{"formula": "BaCaNH", "sg": "P63mc, #186", "case": "+1.2% uniaxial strain along [0001]", "xc": "r2SCAN", "average volume per atom [Å3/atom]": 19}
{"formula": "Co2Ag2Cu", "sg": "I4mm", "xc": "r2SCAN", "remark": "doubtful: it relaxed to a cell whose proportions differ from the given one's by over 8%", "heat of formation [eV/atom]": 0.2}
{"formula": "Sc2SeTe2", "sg": "R-3m", "xc": "r2SCAN+rVV10", "remark": "without LO-TO splitting", "highest phonon wavenumber at q = 0 (without LO–TO splitting) [cm^-1]": 271}
{"formula": "Hf3As4", "sg": "C2/m, #12", "xc": "r2SCAN", "calculated density [g cm⁻³]": 8.936, "average nearest-neighbor distance ⟨d_NN⟩ [angstrom]": 2.654, "lattice constant a [angstrom]": 12.70, "lattice parameter b [angstrom]": 3.789, "cell length c [angstrom]": 6.581, "∠(a, c) of the conventional cell [deg]": 101.4}
{"formula": "Co8Pt", "sg": "I4/mmm, #139", "xc": "MACE-MPA-0 (machine-learned potential)", "K_0 [GPa]": 209}
{"formula": "Cs2TlAlCl6", "sg": "Fm-3m, #225", "case": "+0.75% biaxial strain in the (111) plane", "xc": "HSE06", "calculated E_g (direct) [eV]": 5.247, "hole effective mass (harmonic mean over directions) [m_e]": 1.223, "total energy per atom referenced to zero strain [meV/atom]": 0.197, "mean biaxial stress (tension positive) [GPa]": 0.176}
{"formula": "In4Ga2Se5S", "sg": "P3m1, #156", "xc": "r2SCAN+D3(BJ)", "hole effective mass (harmonic mean over directions) [m_e]": 0.262}
{"formula": "Ba4AsBr5", "sg": "Immm, #71", "xc": "DD-r2SCANH", "calculated E_g (direct) [eV]": 3.049}